* BaScAgS2Se (space group Cmcm): DD-PBE0 computed band gap 2.00 eV
* CuPt4 (space group I4/m), +1.6% biaxial strain in the (001) plane: r²SCAN+SOC computed band gap 0.00 eV
* Mg6AgGa2 (space group P-62m): DFT-HSE06 computed band gap 0.00 eV
* Mg2HfO4 (space group Fd-3m), pressure: 8 GPa: DD-PBE0 computed band gap 7.36 eV
* TaW2Ti (space group Pm): HSE12s computed band gap 0.00 eV
* 27R-SiC, -1.5% strain applied along the [1-100] axis: r²SCAN0 computed band gap 3.75 eV [lab value: unstrained SiC (α, P63mc): band gap 3.1 eV (0 K)]
* BaAuCu (space group P-6m2): DFT-PBEsol computed band gap 0.00 eV
* MgVAsO2F8 (space group Cm), in the MgNbVO2F8 lattice: optB88-vdW computed band gap 1.97 eV